Formula; System; Theory; Remark; Segregation energy from the ninth atomic layer to the top atomic layer (negative if favourable) [eV]; Segregation energy from the ninth atomic layer to the third atomic layer (between the dimer rows) (negative if favourable) [eV]; Segregation energy from the ninth atomic layer to the top atomic layer, with that site's H gone to the gas as ½ H2 (negative if favourable) [eV]
H-terminated 3C-SiC(001)-(2×1); neutral B atom on Si's site, 1.52 nm² supercell; HSE06-D3(BJ)//r2SCAN+rVV10; "r2SCAN+rVV10 missed its lab check; a carrier lies partly on the slab's underside; its electronic state is in doubt; may include the trapping of the dopant's carrier"; -1.59; 0.32; -1.74